Task: estimate the r²SCAN+rVV10//rev-vdW-DF2 result for the dissociation of adsorbed Al(C$_{2}$H$_{5}$)$_{3}$ into adsorbed Al(C$_{2}$H$_{5}$)$_{2}$ and C$_{2}$H$_{5}$ on the Al-terminated Al$_{3}$Ta(110) surface (remark: the same calculation in rev-vdW-DF2 missed its lab check; it probably has a faster way to split; an earlier saddle may be higher; the top lies below the separated reactants or products).
Answer: energy barrier for the surface reaction from the adsorbed initial state 0.13 eV and transition-state energy referenced to the vapor-phase reactant -1.48 eV

Q: What does ωB97X-D3(BJ) give for gaseous HfBr(NMe2)3⁻ (doublet, anion of: bromotris(dimethylamido)hafnium) (remark: the ion is at best metastable)?
A: The q$_{Hirshfeld}$(Hf) is 0.45 e, the q$_{Hirshfeld}$(Br) is -0.41 e, the minimum q$_{Hirshfeld}$ among the NMe₂ ligands is -0.36 e, the highest sum of Hirshfeld atomic charges within one dimethylamido ligand is -0.32 e, the Hirshfeld spin population ρ$_{spin}$(Hf) is 0.77 and the Hirshfeld spin population ρ$_{spin}$(Br) is 0.05.

Task: estimate the PBEsol on r²SCAN geometries result for one excess Li atom in hydrogenated a-SiN at 20 at.% H (charge +1, Fermi level at the gap centre, ⟨lowest-energy site⟩ averaged over the simulation cells) (remark: not checked against measurements; the glass is a bond-switching model; the glass settled further in some cells).
Answer: solution energy with bulk lithium as the reference state -1.19 eV and solution energy relative to an isolated Li atom -2.87 eV

Q: What does PBE0-D3(BJ) give for the gas-phase reaction BiCl2(hmds) → BiCl2 + hmds (hmds: bis(trimethylsilyl)amido) (remark: not checked against measurements)?
A: The BDE at 298 K is 257.4 kJ/mol and the ΔS$_{rxn}$ at 298 K and 1 bar is 217 J/(mol K).

Task: estimate the r2SCAN result for an O atom (bonded to 1 In and 2 Ga; 2.88 Å from the defect) at an O vacancy (charge +2; the missing O was bonded to 1 In, 1 Ga and 1 Zn; nearest metals Zn at 1.7 Å, Ga at 2.0 Å, In at 2.3 Å, Ga at 2.6 Å and Ga at 2.8 Å) in amorphous In-Ga-Zn oxide (In:Ga:Zn = 1:3:2) (remark: not checked against measurements; a learned potential made the glass; without the cell's charged background, about 0.2 eV higher per unit of positive charge; with the core hole its sign may differ).
Answer: initial-state contribution to the O 1s binding energy shift from the average over O atoms in the defect-free film -0.23 eV and O 1s binding energy shift without final-state effects, relative to the same atom in the absence of the defect 0.31 eV

Task: estimate the optB88-vdW//rev-vdW-DF2 result for SiH$_{3}$SiH$_{2}$ adsorbed on Mo(110) with a precoverage of 1.7 (CH$_{3}$)$_{3}$CN nm⁻² (supercell area of 1.75 nm²) (remark: the same calculation in rev-vdW-DF2 missed its lab check on clean surfaces; the clean surface's cell may differ in width).
Answer: adsorption energy relative to that on the clean surface (positive = destabilized) -0.16 eV

Q: What does transition-state theory on r²SCAN+rVV10 give for the reaction Ru(PhEt)(Et-chd) → Ru(PhEt)* + Et-chd* (Ru(PhEt)(Et-chd) = (1-ethyl-1,4-cyclohexadiene)(ethylbenzene)ruthenium) at a full inhibitor layer of 3-hexyne (bound by hexyne → C6H9* + ½ H2; 2.8 per nm²) on clean TiN(100) (supercell area 1.78 nm², p$_{gas}$ = 10 Pa) (remark: not checked against measurements; from a constrained structure, not a true saddle; with estimated vibrations)?
A: The Arrhenius activation energy at 250 °C, relative to the adsorbed state is 3.99 eV, the log10(ν / s⁻¹) of the reaction out of the adsorbed state at 250 °C is 13.9, the log10 of the first-order rate constant for reaction of the adsorbed species, in s⁻¹, at 250 °C is -24.5 and the log10 of the reactive uptake coefficient at 250 °C is -36.5.

Task: estimate the HSE06 result for a $\mathrm{Ga_{Si}}$-$\mathrm{C_{i}}$ pair in Si (N↑ − N↓ equivalent to 1 μB at q = 0 and 0 μB at q = -1, higher-lying local minimum at q = -1) (remark: such values missed their lab check).
Answer: structural relaxation energy of the q = 0 state from the atomic positions of the q = -1 state 0.08 eV, electron–phonon coupling strength (Huang–Rhys factor) in charge state 0, from the geometry of charge state -1 2.4, effective phonon energy ħΩ in charge state 0, along the 0/-1 configuration coordinate 33 meV, structural relaxation energy of the q = -1 state from the atomic positions of the q = 0 state 0.08 eV, electron–phonon coupling strength (Huang–Rhys factor) in charge state -1, from the geometry of charge state 0 2.3 and effective phonon energy ħΩ in charge state -1, along the 0/-1 configuration coordinate 34 meV

Q: What does RPBE on rescaled r²SCAN geometries give for Ru [P6$_{3}$/mmc, no. 194] (remark: not checked against measurements)?
A: The bulk ballistic G/A along [1$\bar{2}$10] (T = 300 K) is 1.43 ×10¹⁵ S/m².

Task: estimate the ωB97X-D3(BJ) result for the transition state of the gas-phase reaction HfCpCl3 + Si(NH2)4 → Hf(NH2)Cl3 + Si(NH2)3(cyclo[CHCHCHCHCH]) (singlet path, step 2 of 2; second reactant: a molecular model of an amino group; surface modeled: silicon nitride) (remark: another of the model's groups binds in the highest saddle, which may lie too low).
Answer: abs(ν$_{imag}$) 32 cm-1, Hf–N distance for the extra bond between the two reactants 2.35 Å, order of the additional hafnium-nitrogen bond between the two reacting species from Mayer analysis 0.46 and q$_{Hirshfeld}$ (first reactant fragment) -0.11 e

Task: estimate the r2SCAN result for GaN (P63mc) with Cd on 6.25% of the Ga sites (2.7×10²¹ cm⁻³) (periodic array of neutral dopants, at the undoped r2SCAN lattice) (remark: not checked against measurements).
Answer: mean linear eigenstrain of the cell 0.733 %, c-axis lattice strain upon cell relaxation 1.132 %, lattice strain perpendicular to the c axis upon cell relaxation 0.534 %, doping-induced linear strain coefficient β (ε = βN) 2.67 Å^3 and calculated lattice-strain component of ΔE$_{g}$ upon doping -0.167 eV

Task: estimate the detailed balance with unit sticking on rev-vdW-DF2 result for PH$_{3}$* on mixed Ru/Si-terminated RuSi(110) (CsCl structure) (remark: this method missed its lab check on binding energies; some starts fell apart, so it may be short-lived).
Answer: log10 k$_{des}$(200 °C) in s⁻¹ 1.1, log10 k$_{des}$(300 °C) in s⁻¹ 3.6 and log10 k$_{des}$(400 °C) in s⁻¹ 5.3

Q: What does LAK on r²SCAN geometries give for an O atom (bonded to 1 Ga and 3 Zn; 2.67 Å from the defect) at an O vacancy (charge +2; the missing O was bonded to 1 Ga and 3 Zn; nearest metals Zn at 2.2 Å, Ga at 2.5 Å, Zn at 2.6 Å, Zn at 2.7 Å and Zn at 3.4 Å) in a-InGaZnO (In:Ga:Zn = 1:3:6) (remark: such values missed their lab check; a learned potential made the glass)?
A: The ¹⁷O quadrupole coupling constant (C_Q) is 3.39 MHz.

Q: What does r²SCAN+rVV10 with PBEsol's Born charges and ε∞ give for the perovskite compound PbZrO$_{3}$ (unstressed R3c cell, pseudocubic setting a ≤ b ≤ c, monodomain, constant strain, 0 K) (remark: not checked against measurements; the cell is polar, so this may be a frozen ferroelectric's response)?
A: The ΔD/(ε$_{0}$ ΔE) along b between E = ±1 MV/cm is 86.7, the induced polarization ΔP$_{b}$ at 1 MV/cm (E ∥ b, polarity with the weaker response) is 5.63 μC/cm², the stored energy density at 1 MV/cm along the b axis for the stiffer field polarity is 2.69 J/cm³, the induced polarization ΔP at E = 1 MV/cm in the more polarizable sense of b is 9.54 μC/cm² and the stored energy density at 1 MV/cm along the b axis for the softer field polarity is 5.47 J/cm³.

Task: estimate the PBEsol result for EuGe2-type CaSi2 [P-3m1] (r2SCAN structure).
Answer: v$_{F}$ (Fermi-surface average) 6.98 ×10⁵ m/s

Q: What does PBE0-D3(BJ) give for gaseous GaCl2(OMe)?
A: The shortest Ga-Cl distance, centre to ligand is 2.100 Å, the maximum centre–ligand Ga–Cl bond distance is 2.115 Å, the d(Ga-O), centre to ligand is 1.749 Å, the q$_{IAO}$ of the central Ga is 0.98 e and the Bader partial charge on the Ga centre is 1.71 e.

Task: estimate the B2GP-PLYP-D3(BJ)//ωB97X-D3(BJ) result for the gas-phase dissociative ionization e⁻ + Hf(MeCp)(NMe2)3 → Hf(NMe2)3 + MeCp⁺ + 2 e⁻ (remark: not checked against measurements; a ground state's spin is unsure).
Answer: reaction threshold energy from thermochemistry at 0 K 12.36 eV

Q: What does a collision-limit estimate on CCSD(T)//PBE0-D3(BJ) give for the gas-phase reaction AlEt3(PMe3) → AlEt3 + PMe3 (remark: not checked against measurements)?
A: The log10 of the upper-bound first-order rate constant (s⁻¹) in the high-pressure limit at 200 °C is 8.5, the log10 of the upper-bound first-order rate constant (s⁻¹) in the high-pressure limit at 300 °C is 10.3 and the log10 of the upper-bound first-order rate constant (s⁻¹) in the high-pressure limit at 400 °C is 11.5.

Task: estimate the HSE06 ΔSCF on r²SCAN+rVV10 geometries result for a C atom (in C6H13S; bonded to 2 H and 2 C; one of 4 alike) of reacted HexSH (split into C6H13S (on Zr) and H (on O)) on hydroxylated monoclinic ZrO$_{2}$($\bar{1}$11) surface (4.5 bridging OH/nm²) (surface coverage 0.75 nm⁻²) (remark: its lab check passed, but had no case like this; other products may be lower).
Answer: E$_{B}$(C 1s) (adsorbate-free surface E$_{vac}$ = 0, calibrated to one experimental line) 289.23 eV

Task: estimate the r²SCAN+rVV10//rev-vdW-DF2 result for the reaction SiClI* → SiI* + Cl* on Si-terminated ZrSi2(021) (axes c < a < b) (remark: the same calculation in rev-vdW-DF2 missed its lab check; the saddle is mainly another motion than the bond's breaking).
Answer: energy barrier for the surface reaction from the adsorbed initial state 0.33 eV

Q: What does HISS give for a dangling bond on a Ga atom back-bonded to two As and one O, near the interface between Al$_{2}$O$_{3}$ and GaAs(001) terminated by Ga (0.5 Å into the GaAs from interface 2, the lower cation-terminated (001) face of GaAs against Al2O3, total charge 0, reaction: Ga-H → bare Ga + H on a nearby anion) (remark: one path at one site in one model; not checked against measurements)?
A: The forward barrier height is 1.63 eV, the activation energy for the reverse reaction, E$_{a}$,r is 0.27 eV and the reaction energy is 1.37 eV.

Task: estimate the r²SCAN + T-matrix and Boltzmann transport result for $\mathrm{Ti_{Al}}$ in AlN (1 × 10²⁰ cm⁻³ neutral defects, each with 1 unpaired spin) (remark: this method missed its lab check; leaves out scattering by the defect's spin or reorientation).
Answer: avg. phonon-defect scattering rate (ΔM only, f = 2 THz) 0.073 ns⁻¹, avg. phonon-defect scattering rate (ΔM only, f = 3 THz) 0.43 ns⁻¹, avg. phonon-defect scattering rate (ΔM only, f = 4 THz) 1.7 ns⁻¹, avg. phonon-defect scattering rate (ΔM only, f = 6 THz) 21 ns⁻¹, avg. phonon-defect scattering rate (ΔM only, f = 8 THz) 42 ns⁻¹ and avg. phonon-defect scattering rate (ΔM only, f = 12 THz) 32 ns⁻¹

Task: estimate the r²SCAN ΔSCF result for Cl on O's site next to a vacancy of O in Cu2O [Pn-3m] (charge -1, atom: Cu with 1 Cl at 2.15 Å and 5 Cu at 2.34 to 2.65 Å, part of the defect) (remark: such values missed their lab check, which had only other elements).
Answer: change in copper 2p binding energy from its perfect-crystal value -0.32 eV, Cu 2p BE shift due to initial-state effects, relative to the perfect lattice -0.55 eV and final-state relaxation contribution to the Cu 2p BE shift from the perfect-lattice value 0.23 eV

Task: estimate the r2SCAN result for an O atom (bonded to 1 In and 2 Zn; 3.06 Å from the defect) at an O vacancy holding two H (charge +2; as one H on metal and a hydroxyl; the missing O was bonded to 1 In and 3 Zn; nearest metals Zn at 2.0 Å, Zn at 2.0 Å, In at 2.1 Å, Zn at 2.4 Å and Zn at 3.6 Å) in a-InGaZnO (In:Ga:Zn = 1:1:2) (remark: not checked against measurements; a learned potential made the glass; without the cell's charged background, about 0.2 eV higher per unit of positive charge; with the core hole its sign may differ).
Answer: initial-state contribution to the O 1s binding energy shift from the average over O atoms in the defect-free film -0.51 eV and O 1s binding energy shift without final-state effects, relative to the same atom in the absence of the defect 0.13 eV